Simulation summary

rock salt lead monoselenide, C interstitial (C(i)) / HSE06 / closest carbon–selenium distance, charge state +4 2.00 Å / closest carbon–selenium distance, charge state +2 1.98 Å / closest carbon–selenium distance, charge state 0 1.83 Å / closest carbon–selenium distance, charge state -2 1.91 Å